Within vdW-DF-cx, VMoS₄ (#187) (under an applied pressure of 1 GPa) is found to have a density of states within about 0.2 eV of the Fermi energy of 0.337 states/eV per atom, a spin polarization near the Fermi level of -35.42 % and a maximum local spin moment of 0.735 μB.
Within GGA-PBE, GaFe₂B₂ (#65) is found to have a density of states within about 0.2 eV of the Fermi energy of 0.353 states/eV per atom, a spin polarization near the Fermi level of 2.36 % and a maximum local spin moment of 1.395 μB.
Within RPBE, Ga₄C (#215) is found to have a density of states within about 0.2 eV of the Fermi energy of 0.328 states/eV per atom.
Within GGA-PBE, a sheet of HfPtS2Te2 (+1% uniaxial strain in its plane, at right angles to a shortest lattice vector) is found to have a density of states within about 0.2 eV of the Fermi energy of 0.255 states/eV per atom.
Within GGA-PBE, VZr₂CN₂ (#164) (remark: doubtful) is found to have a density of states within about 0.2 eV of the Fermi energy of 0.457 states/eV per atom, a ħω_p (directional average) of 4.040 eV, an in-plane Drude plasma frequency of 4.082 eV, a free-carrier plasma energy in the c direction of 3.955 eV, a directionally averaged resistivity–mean free path product of 13.87 10⁻¹⁶ Ω m² and an ab-plane ρ × λ of 12.19 10⁻¹⁶ Ω m².
NbWCN (#160) was studied in GGA-PBE, where its density of states within about 0.2 eV of the Fermi energy equals 0.363 states/eV per atom and its ⟨v_F⟩ equals 6.092 10⁵ m/s.
Within GGA-PBEsol, Sb3Ga2PAs4 (R3m) (remark: doubtful: the cells may differ in a second way, such as a distortion that only some of them made, so their differences needn't come from the stated change) is found to have a density of states within about 0.2 eV of the Fermi energy of 0.098 states/eV per atom.
SnPtSe4 (P2/m) (at 6 GPa) was studied in PBE+D3(BJ), where its density of states within about 0.2 eV of the Fermi energy equals 0.176 states/eV per atom.
Within LDA (VWN), CoRuGeSi (#99) is found to have a density of states within about 0.2 eV of the Fermi energy of 0.531 states/eV per atom.
Within AM05, PtNiGeSi (#31) (at the lattice parameters of IrPtGeSi) is found to have a density of states within about 0.2 eV of the Fermi energy of 0.354 states/eV per atom.
GaCuF₂Cl₂ (#99) was studied in PBE+D2 (remark: doubtful), where its density of states within about 0.2 eV of the Fermi energy equals 0.296 states/eV per atom.
LaSc₃ (#225) was studied in vdW-DF-cx, where its density of states within about 0.2 eV of the Fermi energy equals 1.556 states/eV per atom, its ⟨v_F⟩ equals 2.464 10⁵ m/s, its Hill-averaged shear modulus G_H equals 19.21 GPa, its E_Hill equals 51.17 GPa, its elastic constant C11 equals 55.93 GPa and its elastic constant C12 equals 48.19 GPa.
ZnB₄Sn (#47) was studied in TPSS, where its density of states within about 0.2 eV of the Fermi energy equals 0.208 states/eV per atom.
RuTiPb₂O₆ (#25) ((001) plane strained biaxially by -1.6%) was studied in r²SCAN (remark: doubtful: the k-mesh, or the interpolation on it, may be too coarse), where its density of states within about 0.2 eV of the Fermi energy equals 0.157 states/eV per atom and its spin polarization near the Fermi level equals -75.31 %.
MnReYbSb₂ (#156) (+0.75% strain applied along the [0001] axis) was studied in GGA-PBE (remark: 4f moments left out), where its density of states within about 0.2 eV of the Fermi energy equals 0.477 states/eV per atom, its spin polarization near the Fermi level equals 50.13 %, its maximum local spin moment equals 2.547 μB, its strain energy equals 0.075 meV/atom and its σ (uniaxial, tension positive) equals 0.381 GPa.
Within GGA-PBE, Mo₄Te₃ (#166) ((0001) plane strained biaxially by -0.8%) is found to have a density of states within about 0.2 eV of the Fermi energy of 0.778 states/eV per atom, a strain energy of 2.048 meV/atom and an average in-plane normal stress (+ tensile, − compressive) of -1.633 GPa.
WN (#194) was studied in LDA, where its density of states within about 0.2 eV of the Fermi energy equals 0.313 states/eV per atom.
Ba2GeVS6 (P-3m1) was studied in WC, where its density of states within about 0.2 eV of the Fermi energy equals 0.354 states/eV per atom, its spin polarization near the Fermi level equals 97.00 % and its maximum local spin moment equals 1.139 μB.
Within GGA-PBEsol, FeLaSi (#129) (uniaxial ε_[110] = +1%, ε_⊥ = 0) is found to have a density of states within about 0.2 eV of the Fermi energy of 0.887 states/eV per atom, a strain energy of 1.268 meV/atom and a σ (uniaxial, tension positive) of 2.125 GPa.
Within GGA-PBE, CuNaB₂Te₄ (#97) (remark: doubtful) is found to have a density of states within about 0.2 eV of the Fermi energy of 0.141 states/eV per atom.
CrHfN (#65) (+3.38% shear deformation between [100] and [001]) was studied in r²SCAN, where its density of states within about 0.2 eV of the Fermi energy equals 0.623 states/eV per atom, its spin polarization near the Fermi level equals 15.52 % and its maximum local spin moment equals 1.938 μB.
Within r²SCAN, rock-salt ZrC (+1.5% strain applied along the [001] axis) is found to have a density of states within about 0.2 eV of the Fermi energy of 0.134 states/eV per atom.
SnAg (#156) was studied in rSCAN (remark: doubtful), where its density of states within about 0.2 eV of the Fermi energy equals 0.412 states/eV per atom and its ⟨v_F⟩ equals 9.468 10⁵ m/s.
Within r²SCAN, PtSi (#225) (under an applied pressure of 12 GPa) is found to have a density of states within about 0.2 eV of the Fermi energy of 0.368 states/eV per atom, a ⟨v_F⟩ of 10.65 10⁵ m/s and an enthalpy relative to the Pnma phase of 437.0 meV/atom.